First-principles data

According to r²SCAN + T-matrix and Boltzmann transport, Ge-site Co (Co_Ge) in zincblende GeSi (ordered model, neutral, 1 unpaired electron, 1e20 defects/cm³) (remark: this method missed its lab check; leaves out scattering by the defect's spin or reorientation; rough, as its electronic state depends on the k-points; the real, disordered material conducts heat much less well) has a kL (T = 200 K) of 41.7 W/(m K), a kL (T = 400 K) of 27.9 W/(m K) and a kL (T = 600 K) of 22.1 W/(m K).